| crystal | space group | system | theory | remark | result |
|---|---|---|---|---|---|
| β-Si3N4(0001) with 6.0 NH2 and 6.0 NH per nm² | - | reaction N-H* + SiH3(NEt2) → N-SiH3* + HNEt2 (first ligand exchange), 1.50 nm² cell | transition-state theory on HSE06-D3(BJ)//r2SCAN+rVV10 with a CCSD(T) cluster correction | r2SCAN+rVV10 missed its lab check on barriers | decadic logarithm of the unimolecular rate constant (s⁻¹) for reaction of the adsorbed complex at 100 °C -5.3; decadic logarithm of the unimolecular rate constant (s⁻¹) for reaction of the adsorbed complex at 200 °C -1.7; decadic logarithm of the unimolecular rate constant (s⁻¹) for reaction of the adsorbed complex at 300 °C 0.6; decadic logarithm of the unimolecular rate constant (s⁻¹) for reaction of the adsorbed complex at 400 °C 2.3 |
| orthorhombic PbZrO3 | Pbam | Fe_Pb, on the 4g position, coordinated by 4 O at 2.50 Å on average, in its most favourable growth limit, with μ_Fe = -0.53 eV and μ_Pb = 0 eV relative to the elemental phases | r2SCAN with HSE06 band edges | the defect may not keep this charge in a larger cell; not checked against measurements | E_form at the VBM (q = +4) -0.68 eV |
| loss of one H atom from adsorbed Rh(CH2CHCH2)3 to the Rh(111) surface, leaving Rh(CH2CHCH2)2(CH2CHCH)* and H*, at a hydrogen precoverage of 12.7 atoms per nm² | - | in-plane cell area 1.57 nm² | rev-vdW-DF2 | this method missed its lab check on clean surfaces' barriers; an adsorbed state may be short-lived | Ea from the adsorbed reactant 0.57 eV |
| gaseous CoH3(PF3)3 | - | - | ωB97X-D3(BJ) | - | electric dipole magnitude 0.30 D |
| clean GaP(110) surface | - | etch step (*P)2(*PH)GaBr → the surface without it + GaBr(g) (GaBr leaving; once the site has reacted with 1 HBr), surface area of 1.25 nm² per cell | rev-vdW-DF2//r2SCAN+rVV10 | not checked against measurements | energy of reaction with the products at infinite separation 2.55 eV; product desorption energy 1.01 eV |
| 5-atom Rh cluster supported on α-cristobalite SiO2(101) with a single-silanol density of 4.9 nm⁻² | - | lowest-energy structure found, unreacted with the surface | DFT-PBEsol | the same calculation in r2SCAN+rVV10 missed its lab check; may include a change of the surface itself; the intact adatom is only metastable; rests on an intact structure that is metastable against reacting with the surface; a cluster changed between flat and heaped in this method | energy gain per atom on clustering of isolated adatoms (positive if clustering is favourable) 1.91 eV; detachment energy of one atom to an isolated adatom 2.71 eV |
| zircon (ZrSiO4) | - | Na_Zr | DD-RSH-CAM | a further charge may be stable | maximum stable charge state 3 e; minimum stable charge q_min -3 e |
| an SnS-type monolayer of GeTe | - | in a form with the cell's two metals shifted opposite ways, on the polar form's lattice | DFT-r2SCAN | not checked against measurements; the gap closes, so it's sensitive to the k-mesh | total energy with respect to the polar structure 149.83 meV per 4-atom cell |